Simulation summary

r2SCAN gives the Ca-Y compound Ca5Y in P2/m, no. 10 a closest Ca–Y contact distance of 3.77 Å and a smallest calcium–calcium separation d_min of 3.80 Å. r²SCAN+rVV10 predicts that C17H16N2O4 in P-1 has a closest H–N contact distance of 1.03 Å, a closest C–H contact distance of 1.08 Å, a closest C–O contact distance of 1.22 Å, a smallest carbon–carbon separation d_min of 1.35 Å and a closest C–N contact distance of 1.37 Å. r2SCAN predicts that ZrPO4 in Cm, no. 8 has a closest P–O contact distance of 1.51 Å and a closest Zr–O contact distance of 1.91 Å. r²SCAN+rVV10 predicts that the copper mercury iodide CuHgI3 in C2/m, no. 12 has a closest Cu–I contact distance of 2.51 Å and a closest Hg–I contact distance of 2.74 Å. r2SCAN predicts that Rb in Fddd, no. 70 has a smallest rubidium–rubidium separation d_min of 4.62 Å. r²SCAN+U predicts that Cu4Y8SrBa3O20 in Pm, no. 6 has a closest Cu–O contact distance of 1.97 Å, a closest Y–O contact distance of 2.27 Å, a closest Sr–O contact distance of 2.52 Å and a closest Ba–O contact distance of 2.56 Å. r2SCAN gives Co2Te3 in R-3c a closest Co–Te contact distance of 2.60 Å. r²SCAN+rVV10 gives NaSb2 in C2/m a smallest antimony–antimony separation d_min of 2.86 Å and a closest Na–Sb contact distance of 3.24 Å. r2SCAN gives RuCsTeO6 in Imma, no. 74 a closest Ru–O contact distance of 1.88 Å, a closest Te–O contact distance of 1.91 Å and a closest Cs–O contact distance of 3.10 Å. r2SCAN predicts that LaNi2PN in Cmcm has a closest Ni–N contact distance of 2.01 Å, a closest Ni–P contact distance of 2.31 Å and a closest La–N contact distance of 2.52 Å. r2SCAN predicts that the V-Mo compound V7Mo in R-3m, no. 166 has a smallest vanadium–vanadium separation d_min of 2.57 Å and a closest V–Mo contact distance of 2.58 Å. r2SCAN gives the sodium lead indium fluoride Na2PbInF8 in Pmmm, no. 47 a closest In–F contact distance of 2.18 Å, a closest Pb–F contact distance of 2.29 Å and a closest Na–F contact distance of 2.33 Å.